First-principles data

* gaseous MoF3⁺, triplet, cation of: molybdenum trifluoride: ωB97X-D3(BJ) Mo Hirshfeld charge 1.32 e, minimum Hirshfeld charge on a single F atom -0.12 e, Hirshfeld charge of the most positive fluorine atom -0.09 e, unpaired spin population on molybdenum from Hirshfeld analysis 1.82, minimum Hirshfeld spin population on any F atom 0.00, maximum Hirshfeld spin population on a single F atom 0.09
* the gas-phase dissociative ionization e⁻ + CoF2Cl → CoF2⁺ + Cl + 2 e⁻: PBE0-D3(BJ)//ωB97X-D3(BJ) (remark: not checked against measurements) thermochemical threshold at 0 K 13.09 eV
* splitting of a free MoF(OH) molecule into neutral Mo(OH) and F fragments: PBE0-D3(BJ)//ωB97X-D3(BJ) (remark: not checked against measurements) energy required to break the bond at T = 0 K 5.27 eV
* elementary step CH3N* → CH3* + N* on the Si-terminated (011) surface of PtSi (axes b < a < c): rev-vdW-DF2 (remark: the surface itself rearranges) length of the breaking C-N bond in the transition state 2.10 angstrom, imaginary frequency of the transition state (magnitude, rigid slab) 513 cm-1, Q_ads^TS (Bader, net) -1.64 e, zero-point energy correction to the forward activation energy -0.10 eV
* TiO2:Sc,Sb (α-PbO2 type, 2 Sc_Ti + 2 Sb_Ti per 8 f.u.), most stable of the configurations tested, unstressed: r2SCAN+rVV10 (remark: this method missed its lab check; the α-PbO2-type cell is partly reconstructed; these methods wrongly put other TiO2 phases below rutile; the α-PbO2-type cell's phonons weren't tested) ΔE_tot w.r.t. the rutile-type phase -58.3 meV per formula unit
* SiMe3(NMe2) adsorbed on bare RuO2(110), coverage 0.85 per nm², reacted: split into SiC3H9 (on O) and C2H6N (on Ru), 1 Si-N bond opened: rev-vdW-DF2 (remark: the same calculation in r2SCAN+rVV10 missed its lab check; other products may be lower) reactive chemisorption energy, gas-phase reference (negative = exothermic) -3.09 eV
* O-assisted conversion of the EtCp ligand on Ru(10-15) (EtCp* + O* → cyclo[C(CH2CH3)CCHCHCH]* + OH*): r2SCAN+rVV10//rev-vdW-DF2 (remark: the same calculation in rev-vdW-DF2 missed its lab check) activation energy relative to the separately adsorbed reactants 1.61 eV
* aqueous-phase Si–N bond breaking by HF in silicon nitride modeled by the Si(NH2)2F-NHSiH3 cluster, explicit solvation by 3 further H2O, 1 mol dm⁻³ etchant, by an associative mechanism: PBE0-D3(BJ)/SMD//B3LYP-D4 (remark: this method missed its lab check; probably overstates the barrier, as another protonated group would leave first; another path, with a much lower barrier, may be taken instead; ωB97M-V's Si-N barriers are far below those from measured etch rates) ΔG‡(25 °C, largest rise from reactants or any earlier minimum) 59.9 kJ/mol, log10 of the per-bond transition state theory rate in s⁻¹ at 25 °C in 1 M etchant 2.3